formula & system & theory & remark & areal density of contacts between oxygen in the film and tungsten in the electrode [per nm²] & minimum distance between O in the film and W in the electrode [Å] & average O–W contact length (O in the film, W in the electrode) [Å] & areal density of contacts between zirconium in the film and tungsten in the electrode [per nm²] & minimum distance between Zr in the film and W in the electrode [Å] & average Zr–W contact length (Zr in the film, W in the electrode) [Å] \\
\hline
orthorhombic (Pca2_1) Hf0.5Zr0.5O2(001) ferroelectric capacitor with W(110) electrodes at zero bias & 8 cation planes thick, ordered alloy, bcc W strained to fit the film, abrupt single-domain model, polarization counted from cubic fluorite, with Mo in place of all the outermost cations and 1 O added for each outermost cation at its top interface, polarized away from the top interface, at the interface that the polarization points toward & r²SCAN+rVV10 & not checked against measurements & 8.8 & 2.01 & 2.08 & 15.1 & 2.83 & 3.27 \\